Relaxed structures from a DFT study of a Ga vacancy near the interface of SiO2 on the polar faces of GaN

They can include metastable forms and reference structures, such as a clean host or a free molecule. Learned potentials proposed many of the starting structures, and made any amorphous part.

A periodic cell (Ga78H6N75O73Si33, charge +2, net moment 1 μB), relaxed in r2SCAN:
265
Lattice="11.4786 0 0 -0.4415 11.4701 0 0.483 -0.349 25.1699" pbc="T T T"
N 2.241 8.816 0.405
N 8.396 7.166 0.493
N 4.519 11.075 0.601
N 9.308 4.144 0.694
N 6.181 4.834 0.734
N 3.148 5.691 0.694
N 0.049 6.446 0.687
N 5.345 7.958 0.673
N 1.819 0.429 0.811
N 0.932 3.428 0.838
N 10.641 9.526 0.807
N 7.644 10.303 0.835
N 10.239 1.154 0.906
N 7.121 1.881 0.897
N 4.031 2.68 0.959
Ga 7.941 5.393 1.24
Ga 1.81 7.027 1.225
Ga 10.185 7.696 1.221
Ga 4 9.301 1.184
Ga 3.637 0.841 1.336
Ga 11.049 4.704 1.334
Ga 4.92 6.151 1.342
Ga 7.127 8.498 1.302
Ga 0.963 10.056 1.276
Ga 6.685 0.069 1.371
Ga 8.898 2.393 1.422
Ga 2.682 3.956 1.416
Ga 0.492 1.66 1.482
Ga 5.8 3.14 1.508
Ga 9.379 10.849 1.467
N 7.967 5.438 3.25
N 1.806 6.997 3.226
N 10.164 7.725 3.224
N 3.993 9.273 3.197
N 6.656 0.074 3.347
N 3.576 0.843 3.329
N 11.054 4.672 3.309
N 4.887 6.196 3.291
N 7.095 8.483 3.273
N 0.929 10.029 3.259
N 0.487 1.625 3.417
N 8.854 2.384 3.387
N 5.769 3.135 3.436
N 2.667 3.923 3.36
N 9.321 10.795 3.404
Ga 9.285 4.18 3.941
Ga 3.114 5.717 3.92
Ga 0.031 6.47 3.871
Ga 8.421 7.203 3.894
Ga 5.301 7.992 3.868
Ga 2.249 8.765 3.896
Ga 10.65 9.492 3.903
Ga 7.54 10.268 3.938
Ga 4.441 11.031 3.931
Ga 1.812 0.328 3.957
Ga 10.189 1.117 4.003
Ga 7.095 1.854 4.002
Ga 3.982 2.629 3.989
Ga 0.902 3.421 3.983
Ga 6.214 4.942 3.95
N 5.278 7.981 5.846
N 1.774 0.328 5.938
N 0.879 3.394 5.933
N 9.267 4.159 5.915
N 6.185 4.938 5.915
N 3.108 5.693 5.878
N 0.022 6.458 5.866
N 8.408 7.204 5.883
N 2.233 8.768 5.874
N 10.635 9.5 5.874
N 7.517 10.268 5.931
N 4.426 11.043 5.918
N 10.162 1.089 5.97
N 7.065 1.863 5.966
N 3.961 2.634 5.963
Ga 7.037 8.459 6.44
Ga 6.624 0.081 6.53
Ga 2.629 3.934 6.548
Ga 11.037 4.671 6.516
Ga 7.942 5.42 6.52
Ga 4.855 6.206 6.539
Ga 1.802 6.975 6.484
Ga 10.184 7.736 6.486
Ga 3.99 9.26 6.538
Ga 0.898 10.011 6.544
Ga 9.314 10.75 6.513
Ga 3.532 0.839 6.555
Ga 0.451 1.612 6.566
Ga 8.836 2.373 6.561
Ga 5.736 3.159 6.55
N 1.818 6.978 8.424
N 7.015 8.434 8.409
N 0.401 1.591 8.545
N 8.808 2.356 8.521
N 5.715 3.162 8.526
N 2.575 3.939 8.512
N 11.011 4.654 8.477
N 7.916 5.417 8.525
N 4.85 6.191 8.507
N 10.165 7.749 8.479
N 3.998 9.282 8.512
N 0.867 10.008 8.531
N 9.288 10.69 8.528
N 6.638 0.066 8.569
N 3.509 0.842 8.552
Ga 8.387 7.208 8.908
Ga 7.5 10.191 8.874
Ga 0.051 6.454 8.983
Ga 1.712 0.318 9.147
Ga 10.095 1.028 9.135
Ga 3.912 2.684 9.065
Ga 9.254 4.146 9.118
Ga 2.222 8.738 9.111
Ga 4.419 11.058 9.146
Ga 7.041 1.888 9.162
Ga 0.828 3.382 9.182
Ga 6.144 4.946 9.193
Ga 3.089 5.704 9.192
Ga 5.284 7.954 9.206
Ga 10.637 9.479 9.268
N 0.127 6.456 10.851
N 9.988 0.881 11.043
N 3.82 2.71 11.008
N 8.501 7.851 10.958
N 2.271 8.761 11.043
N 8.037 8.921 11.04
N 6.967 2.024 11.097
N 9.234 4.137 11.071
N 3.122 5.681 11.142
N 5.294 8.001 11.109
N 1.658 0.343 11.17
N 0.722 3.35 11.211
N 6.106 4.98 11.237
N 4.333 11.145 11.223
N 10.779 9.458 11.383
Ga 3.384 0.95 11.466
Ga 4.04 9.262 11.502
Ga 10.975 4.796 11.597
Ga 0.22 1.519 11.748
Ga 8.8 2.254 11.692
Ga 5.535 3.205 11.671
Ga 2.528 3.96 11.842
Ga 1.836 6.971 11.76
Ga 4.848 6.355 11.941
Ga 10.501 7.621 11.856
Ga 1.097 10 11.914
Ga 7.83 5.017 11.961
Ga 6.161 0.631 12.131
Ga 9.586 10.711 12.289
O 7.494 -0.173 12.908
O 10.571 6.117 13.052
O 5.249 2.061 13.253
H 1.545 7.062 13.268
O 11.071 0.578 13.371
O 9.241 2.468 13.443
H 2.519 3.814 13.362
O 8.161 5.55 13.597
O 8.748 9.706 13.625
O 1.778 10 13.59
O 4.975 6.439 13.761
Si 9.591 5.785 14.325
Si 7.623 10.69 14.307
Si 9.997 1.39 14.385
O 3.34 8.184 14.804
Si 5.189 2.523 14.868
Si 2.573 9.606 14.935
O 8.944 0.366 15.045
O 6.27 3.739 14.952
O 10.195 4.55 15.133
Si 4.123 6.79 15.09
O 3.762 10.721 15.052
O 9.644 7.103 15.25
O 3.705 3.025 15.281
O 3.015 5.61 15.262
O 6.363 10.34 15.277
O 10.837 2.049 15.561
O 5.691 1.253 15.717
O 1.136 3.847 15.743
Si 2.707 4.174 15.918
Si 5.062 11.114 15.935
Si 11.067 3.558 16.078
O 7.561 5.93 16.076
O 1.621 9.596 16.228
Si 6.958 4.414 16.267
O 4.959 6.918 16.512
Si 8.632 7.109 16.514
O 8.072 3.386 16.81
O 8.242 8.667 16.76
O 10.59 9.943 16.877
O 5.776 4.581 17.356
O 2.916 4.242 17.487
Si 0.603 9.611 17.477
O 4.778 10.792 17.484
O 10.517 3.618 17.61
Si 9.133 9.768 17.585
O 8.22 11.088 17.793
Si 5.416 6.093 17.866
O 9.277 6.6 17.902
Si 8.989 3.35 18.165
O 0.614 8.165 18.234
O 1.074 10.786 18.501
O 6.754 6.61 18.665
O 8.797 1.949 18.931
Si 2.945 4.968 18.918
O 4.21 5.994 18.927
Si 5.133 -0.143 19.037
Si 8.203 0.453 19.13
Si 8.266 6.126 19.097
O 9.525 9.293 19.083
O 4.151 1.153 19.161
O 8.456 4.515 19.165
O 1.619 5.853 19.203
O 6.615 0.427 19.341
Si 1.094 7.348 19.566
O 3.156 3.717 19.895
Si 1.382 -0.059 20.002
O 4.212 10.059 19.963
O 1.791 1.504 20.099
Si 3.298 2.133 20.168
O 2.332 8.181 20.177
Si 9.632 10.191 20.44
O 8.811 -0.274 20.451
O 8.686 6.796 20.487
O 10.909 11.171 20.496
O 11.338 7.155 20.63
Si 3.013 9.456 20.913
O 1.924 10.646 21.026
Si 9.908 7.438 21.338
O 4.059 2.159 21.585
O 9.709 9.033 21.551
O 5.3 -0.027 22.342
O 3.266 8.929 22.444
Si 4.817 1.433 22.787
O 9.718 6.762 22.837
O 1.117 7.602 23.449
O 5.708 8.911 23.412
O 4.869 4.403 23.499
O 11.023 4.527 23.541
O 2.274 4.993 23.53
O 6.028 2.177 23.583
O 9.691 2.185 23.616
O 8.322 4.406 23.621
O 6.949 6.522 23.623
O 1.047 1.157 23.711
Si 2.267 8.675 23.72
O 7.731 -0.285 23.808
O 4.239 6.852 23.771
O 8.29 8.594 23.79
O 1.602 10.167 23.826
Ga 5.549 10.646 23.785
O 9.857 10.618 23.845
O 3.626 1.039 23.894
Ga 6.562 3.953 23.943
Ga 0.712 5.861 23.885
Si 8.509 7.008 23.904
Si 9.736 3.726 24.032
Ga 10.787 0.863 24.092
Si 3.723 5.328 24.06
Si 5.698 7.499 24.063
Si 2.255 0.252 24.209
Si 8.386 10.123 24.229
H 7.569 1.501 25.039
H 1.424 3.022 24.983
H 11.061 9.303 24.96
H 4.587 2.353 25.112

A periodic cell (Ga78H6N75O73Si33, charge +2, net moment 1 μB), relaxed in r2SCAN:
265
Lattice="11.4786 0 0 -0.4415 11.4701 0 0.483 -0.349 25.1699" pbc="T T T"
N 2.261 8.834 0.425
N 8.416 7.185 0.503
N 4.544 11.095 0.605
N 9.33 4.163 0.701
N 6.203 4.858 0.745
N 3.175 5.713 0.706
N 0.071 6.465 0.7
N 5.368 7.985 0.681
N 1.841 0.448 0.831
N 0.958 3.448 0.843
N 10.661 9.545 0.818
N 7.669 10.327 0.84
N 10.261 1.17 0.909
N 7.145 1.902 0.902
N 4.059 2.701 0.966
Ga 1.832 7.044 1.237
Ga 10.205 7.716 1.233
Ga 4.026 9.324 1.197
Ga 3.665 0.862 1.338
Ga 11.072 4.722 1.34
Ga 7.965 5.414 1.253
Ga 7.151 8.523 1.311
Ga 0.98 10.075 1.291
Ga 6.71 0.089 1.377
Ga 8.923 2.411 1.429
Ga 2.71 3.976 1.42
Ga 4.947 6.178 1.356
Ga 0.512 1.682 1.489
Ga 5.828 3.163 1.518
Ga 9.401 10.869 1.479
N 1.836 7.018 3.234
N 10.189 7.748 3.235
N 4.031 9.294 3.215
N 3.613 0.865 3.333
N 11.084 4.695 3.31
N 7.997 5.466 3.258
N 4.923 6.227 3.308
N 7.128 8.509 3.279
N 0.956 10.048 3.27
N 6.692 0.093 3.352
N 0.516 1.648 3.422
N 8.885 2.406 3.393
N 5.804 3.16 3.443
N 2.702 3.947 3.364
N 9.348 10.817 3.413
Ga 9.314 4.207 3.944
Ga 3.149 5.741 3.922
Ga 0.057 6.493 3.875
Ga 8.446 7.231 3.915
Ga 5.348 8.021 3.894
Ga 2.281 8.787 3.895
Ga 10.675 9.514 3.919
Ga 4.481 11.057 3.94
Ga 1.847 0.35 3.951
Ga 10.219 1.137 4.011
Ga 7.127 1.872 4.007
Ga 4.018 2.652 3.99
Ga 0.934 3.446 3.979
Ga 6.25 4.967 3.962
Ga 7.571 10.286 3.96
N 1.82 0.348 5.928
N 0.922 3.424 5.925
N 9.3 4.196 5.909
N 6.226 4.966 5.928
N 3.154 5.722 5.883
N 0.055 6.482 5.864
N 8.434 7.238 5.9
N 5.346 8.017 5.89
N 2.272 8.789 5.871
N 10.663 9.524 5.887
N 7.558 10.282 5.948
N 4.477 11.069 5.929
N 10.2 1.113 5.976
N 7.099 1.879 5.966
N 4.004 2.658 5.963
Ga 3.576 0.861 6.546
Ga 0.5 1.638 6.542
Ga 8.868 2.41 6.541
Ga 5.782 3.182 6.55
Ga 2.672 3.958 6.537
Ga 11.072 4.694 6.51
Ga 4.902 6.236 6.535
Ga 1.833 6.997 6.472
Ga 10.207 7.753 6.503
Ga 7.108 8.496 6.533
Ga 4.027 9.288 6.518
Ga 0.932 10.034 6.529
Ga 9.339 10.774 6.546
Ga 6.683 0.095 6.565
Ga 7.985 5.459 6.552
N 1.858 6.994 8.411
N 3.556 0.862 8.541
N 0.478 1.624 8.515
N 8.841 2.397 8.488
N 5.763 3.197 8.526
N 2.632 3.967 8.502
N 11.056 4.668 8.468
N 7.96 5.448 8.525
N 4.897 6.243 8.533
N 10.2 7.753 8.468
N 4.022 9.315 8.508
N 0.911 10.027 8.513
N 9.328 10.736 8.547
N 6.698 0.09 8.581
N 7.097 8.482 8.56
Ga 3.966 2.703 9.049
Ga 0.089 6.468 8.973
Ga 1.762 0.331 9.126
Ga 10.157 1.105 9.058
Ga 9.295 4.168 9.127
Ga 8.457 7.215 9.123
Ga 5.323 8.012 9.144
Ga 2.234 8.748 9.1
Ga 7.565 10.252 9.117
Ga 4.477 11.097 9.131
Ga 7.092 1.918 9.156
Ga 0.883 3.412 9.159
Ga 6.2 4.978 9.193
Ga 3.127 5.728 9.164
Ga 10.671 9.478 9.214
N 0.201 6.447 10.84
N 10.097 1.073 10.954
N 3.896 2.698 10.981
N 8.654 7.03 11.046
N 2.343 8.74 11.036
N 7.026 2.023 11.1
N 9.283 4.146 11.075
N 3.153 5.696 11.115
N 1.72 0.32 11.163
N 0.815 3.374 11.203
N 6.15 5.033 11.245
N 7.899 10.053 11.244
N 4.402 11.079 11.185
Ga 4.21 9.089 11.284
N 10.796 9.408 11.299
Ga 3.46 0.921 11.433
Ga 11.029 4.795 11.595
Ga 0.323 1.555 11.701
Ga 8.839 2.357 11.734
Ga 5.622 3.231 11.674
Ga 10.384 7.543 11.713
Ga 2.598 3.931 11.817
Ga 7.968 5.39 11.829
Ga 1.838 6.977 11.771
Ga 1.129 9.955 11.904
Ga 9.661 10.844 11.876
Ga 4.779 6.155 12.02
Ga 6.155 0.649 12.096
N 7.319 9.383 12.07
O 10.64 6.041 13.047
O 5.185 2.078 13.216
O 7.25 0.157 13.338
O 11.079 0.39 13.252
H 2.679 3.868 13.338
H 1.662 6.986 13.288
O 8.028 9.434 13.354
O 9.185 2.182 13.508
O 8.22 5.303 13.603
O 1.607 9.88 13.637
O 4.949 6.548 13.76
Si 9.639 5.632 14.281
Si 10.031 1.106 14.352
Si 7.388 10.639 14.424
Si 5.147 2.484 14.839
O 6.201 3.717 14.932
O 3.243 8.14 14.901
Si 2.479 9.569 14.945
O 9.167 -0.134 14.991
O 3.672 10.693 14.99
O 10.242 4.379 15.072
Si 4.058 6.77 15.128
O 3.017 5.522 15.219
O 9.662 6.951 15.224
O 3.666 2.949 15.292
O 10.841 1.829 15.521
O 6.24 10.265 15.482
O 5.626 1.214 15.704
O 1.136 3.672 15.718
Si 2.679 4.099 15.913
Si 11.061 3.361 16.02
Si 4.897 11.101 15.968
O 7.501 5.905 16.06
Si 6.92 4.38 16.232
O 1.598 9.629 16.281
O 4.914 6.86 16.528
Si 8.63 7.033 16.463
O 8.272 8.611 16.659
O 8.042 3.347 16.751
O 10.573 9.946 16.891
O 5.754 4.525 17.348
O 10.494 3.449 17.545
O 2.863 4.239 17.479
Si 0.575 9.632 17.516
Si 9.099 9.724 17.541
O 4.524 10.805 17.496
O 8.149 11.023 17.74
Si 5.396 6.027 17.877
O 9.252 6.557 17.874
Si 8.956 3.272 18.106
O 0.59 8.189 18.276
O 1.03 10.815 18.536
O 6.736 6.543 18.669
O 8.716 1.882 18.875
Si 2.895 4.949 18.918
O 4.191 5.936 18.941
O 9.453 9.246 19.049
Si 5.017 -0.143 19.05
Si 8.119 0.391 19.073
O 8.465 4.452 19.11
Si 8.257 6.062 19.072
O 4.069 1.166 19.222
O 1.581 5.854 19.185
O 6.529 0.38 19.255
Si 1.069 7.342 19.585
O 3.053 3.704 19.909
O 4.138 10.067 19.997
Si 1.305 -0.075 20.051
O 1.72 1.481 20.205
Si 3.219 2.135 20.233
O 2.319 8.139 20.218
Si 9.547 10.149 20.406
O 8.272 11.138 20.401
O 8.685 6.711 20.469
O 10.815 11.141 20.488
O 11.318 7.146 20.648
Si 2.958 9.438 20.944
O 1.826 10.588 21.063
Si 9.872 7.403 21.328
O 9.623 8.994 21.519
O 4.017 2.193 21.63
O 5.319 0.01 22.336
O 3.263 8.944 22.473
Si 4.82 1.458 22.802
O 9.703 6.758 22.837
O 5.721 8.933 23.41
O 4.89 4.436 23.502
O 11.04 4.547 23.547
O 2.294 5.012 23.545
O 1.121 7.619 23.474
O 6.032 2.205 23.592
O 9.716 2.202 23.622
O 8.338 4.418 23.631
O 6.957 6.538 23.637
O 1.071 1.172 23.722
O 7.752 -0.268 23.808
O 4.251 6.88 23.786
O 8.303 8.609 23.806
Si 2.273 8.688 23.753
O 9.876 10.631 23.837
Ga 5.567 10.67 23.778
O 3.651 1.034 23.92
Ga 0.73 5.875 23.899
Si 8.516 7.023 23.919
O 1.605 10.178 23.858
Si 9.755 3.743 24.04
Ga 6.578 3.979 23.955
Ga 10.808 0.875 24.096
Si 3.743 5.353 24.072
Si 5.712 7.525 24.072
Si 2.271 0.263 24.231
Si 8.407 10.141 24.234
H 7.594 1.523 25.045
H 1.45 3.041 24.988
H 11.083 9.322 24.971
H 4.625 2.377 25.12

A periodic cell (Ga78H6N75O73Si33, net moment 1 μB), relaxed in r2SCAN:
265
Lattice="11.4786 0 0 -0.4415 11.4701 0 0.483 -0.349 25.1699" pbc="T T T"
N 2.271 8.84 0.425
N 8.428 7.191 0.502
N 4.558 11.098 0.599
N 9.345 4.171 0.691
N 6.215 4.867 0.734
N 3.187 5.721 0.703
N 0.084 6.471 0.7
N 5.379 7.996 0.677
N 1.853 0.451 0.832
N 0.972 3.456 0.838
N 10.675 9.551 0.816
N 7.686 10.338 0.835
N 10.279 1.177 0.9
N 7.16 1.91 0.888
N 4.07 2.708 0.954
Ga 10.219 7.723 1.245
Ga 4.038 9.331 1.212
Ga 3.679 0.869 1.344
Ga 11.087 4.729 1.349
Ga 7.978 5.421 1.258
Ga 1.845 7.052 1.253
Ga 7.163 8.533 1.318
Ga 0.994 10.08 1.306
Ga 6.723 0.098 1.379
Ga 8.939 2.419 1.427
Ga 2.724 3.984 1.425
Ga 4.961 6.188 1.36
Ga 0.529 1.69 1.493
Ga 5.84 3.171 1.511
Ga 9.418 10.876 1.486
N 8.015 5.481 3.246
N 1.855 7.032 3.237
N 10.209 7.76 3.233
N 4.046 9.301 3.212
N 6.707 0.104 3.337
N 3.631 0.873 3.324
N 11.105 4.708 3.307
N 4.94 6.24 3.3
N 7.146 8.521 3.271
N 0.979 10.056 3.269
N 0.541 1.66 3.415
N 8.907 2.42 3.379
N 5.82 3.172 3.424
N 2.721 3.961 3.358
N 9.374 10.829 3.409
Ga 9.332 4.224 3.947
Ga 3.17 5.754 3.937
Ga 0.078 6.507 3.895
Ga 8.465 7.246 3.927
Ga 5.368 8.032 3.913
Ga 2.301 8.8 3.925
Ga 10.701 9.524 3.935
Ga 1.867 0.357 3.965
Ga 10.244 1.154 4.015
Ga 7.143 1.885 3.998
Ga 4.036 2.662 3.995
Ga 0.956 3.458 3.989
Ga 6.267 4.979 3.963
Ga 7.591 10.3 3.963
Ga 4.498 11.063 3.951
N 1.842 0.353 5.924
N 7.119 1.897 5.935
N 4.021 2.669 5.947
N 0.948 3.438 5.922
N 9.324 4.223 5.896
N 6.249 4.978 5.905
N 3.176 5.739 5.882
N 0.081 6.501 5.869
N 8.461 7.26 5.891
N 5.374 8.03 5.884
N 2.294 8.809 5.888
N 10.7 9.536 5.888
N 7.586 10.306 5.921
N 4.493 11.072 5.913
N 10.235 1.141 5.965
Ga 8.885 2.434 6.519
Ga 5.801 3.198 6.547
Ga 11.099 4.71 6.519
Ga 1.862 7.016 6.502
Ga 10.23 7.773 6.531
Ga 9.37 10.792 6.531
Ga 6.7 0.111 6.56
Ga 3.6 0.868 6.558
Ga 0.544 1.649 6.56
Ga 2.699 3.974 6.555
Ga 7.997 5.485 6.559
Ga 4.931 6.248 6.561
Ga 7.135 8.527 6.556
Ga 4.059 9.292 6.565
Ga 0.958 10.052 6.589
N 8.86 2.432 8.449
N 1.887 7.017 8.429
N 6.705 0.117 8.52
N 3.581 0.869 8.517
N 0.54 1.632 8.524
N 5.777 3.203 8.495
N 2.656 3.98 8.499
N 11.088 4.686 8.461
N 7.967 5.478 8.51
N 4.932 6.237 8.511
N 10.228 7.782 8.487
N 7.145 8.535 8.524
N 4.066 9.299 8.525
N 9.39 10.777 8.489
N 0.937 10.055 8.579
Ga 10.194 1.129 8.978
Ga 0.118 6.489 8.992
Ga 7.102 1.934 9.121
Ga 3.986 2.699 9.067
Ga 9.312 4.211 9.099
Ga 8.46 7.254 9.136
Ga 2.285 8.768 9.148
Ga 7.62 10.308 9.134
Ga 4.489 11.096 9.127
Ga 1.841 0.359 9.23
Ga 0.915 3.424 9.185
Ga 6.207 4.964 9.226
Ga 3.169 5.743 9.19
Ga 5.396 7.994 9.222
Ga 10.668 9.517 9.273
N 10.15 1.377 10.851
N 0.229 6.438 10.854
N 3.907 2.719 10.956
N 9.292 4.23 11.031
N 8.638 7.06 11.043
N 7.826 10.672 11.016
N 7.044 1.981 11.07
N 3.18 5.703 11.12
N 5.34 7.979 11.13
N 2.305 8.779 11.093
N 4.484 11.12 11.136
N 0.825 3.356 11.214
N 6.155 4.932 11.243
N 1.847 0.354 11.296
N 10.715 9.393 11.379
Ga 4.098 9.28 11.473
Ga 11.055 4.782 11.594
Ga 6.728 0.177 11.685
Ga 3.675 1.007 11.732
Ga 0.351 1.49 11.73
Ga 8.794 2.485 11.678
Ga 5.631 3.121 11.731
Ga 10.383 7.496 11.706
Ga 2.646 3.958 11.81
Ga 7.922 5.436 11.791
Ga 1.88 6.965 11.788
Ga 4.897 6.3 11.936
Ga 1.052 9.982 11.951
Ga 9.277 10.322 12.295
O 10.756 0.333 13.142
O 10.632 6.01 13.058
O 4.866 2.077 13.224
H 2.61 3.877 13.337
H 1.646 6.964 13.299
O 6.81 0.069 13.446
O 9.087 2.335 13.445
O 8.174 5.317 13.567
O 8.21 9.61 13.617
O 1.519 9.846 13.693
O 4.886 6.42 13.775
Si 9.862 1.206 14.279
Si 9.582 5.635 14.256
Si 7.299 10.697 14.442
Si 4.997 2.444 14.826
O 6.11 3.645 14.897
O 3.234 8.12 14.889
Si 2.444 9.529 14.963
O 3.618 10.663 14.996
O 8.875 0.222 15.082
O 10.125 4.401 15.115
Si 4.043 6.735 15.112
O 9.593 6.953 15.206
O 10.874 1.877 15.332
O 2.948 5.549 15.33
O 3.553 2.944 15.361
O 6.222 10.265 15.595
O 5.492 1.214 15.746
O 1.048 3.761 15.749
Si 10.994 3.36 15.977
Si 2.602 4.111 15.96
O 7.451 5.836 16.047
Si 4.853 11.084 15.963
Si 6.837 4.316 16.186
O 1.578 9.571 16.318
Si 8.569 6.977 16.448
O 4.895 6.857 16.533
O 7.948 3.283 16.741
O 8.202 8.537 16.727
O 10.523 9.878 16.88
O 5.679 4.487 17.314
O 10.416 3.334 17.506
O 2.773 4.165 17.54
Si 0.525 9.591 17.519
Si 9.054 9.657 17.549
O 4.426 10.785 17.495
O 9.217 6.475 17.847
O 8.121 10.961 17.762
Si 5.356 5.992 17.853
Si 8.882 3.203 18.074
O 0.553 8.16 18.303
O 0.948 10.79 18.544
O 6.701 6.473 18.669
O 8.648 1.829 18.877
Si 2.858 4.917 18.944
O 4.157 5.898 18.932
Si 4.959 -0.168 19.031
Si 8.227 5.995 19.05
Si 8.067 0.335 19.069
O 8.429 4.385 19.1
O 9.447 9.211 19.062
O 6.478 0.327 19.248
O 4.03 1.153 19.236
O 1.55 5.827 19.226
Si 1.041 7.316 19.604
O 3.019 3.691 19.966
O 4.088 10.054 20.003
Si 1.252 -0.1 20.059
O 1.684 1.454 20.221
Si 3.182 2.114 20.249
O 2.292 8.107 20.243
O 8.668 6.656 20.446
Si 9.507 10.121 20.412
O 8.219 11.092 20.407
O 10.765 11.127 20.519
O 11.291 7.123 20.668
Si 2.921 9.42 20.95
O 1.772 10.553 21.065
Si 9.832 7.371 21.316
O 9.575 8.96 21.52
O 3.989 2.162 21.643
O 5.336 0.002 22.334
O 3.254 8.946 22.479
Si 4.826 1.444 22.799
O 9.676 6.739 22.83
O 5.729 8.932 23.396
O 4.896 4.44 23.497
O 11.045 4.559 23.534
O 2.303 5.02 23.542
O 1.121 7.624 23.48
O 6.036 2.208 23.574
O 9.745 2.207 23.608
O 8.342 4.399 23.617
O 6.962 6.541 23.641
O 1.091 1.175 23.715
O 7.763 -0.267 23.799
O 4.26 6.884 23.782
O 8.309 8.616 23.811
Si 2.272 8.69 23.766
O 9.887 10.636 23.821
Ga 5.578 10.667 23.783
O 3.67 1.014 23.927
Ga 0.739 5.879 23.909
Si 8.517 7.03 23.928
O 1.601 10.18 23.861
Si 9.766 3.747 24.035
Ga 6.582 3.98 23.955
Ga 10.828 0.877 24.095
Si 3.752 5.359 24.075
Si 5.718 7.532 24.074
Si 2.282 0.261 24.239
Si 8.421 10.149 24.234
H 7.612 1.527 25.032
H 1.463 3.05 24.984
H 11.102 9.326 24.969
H 4.629 2.382 25.109
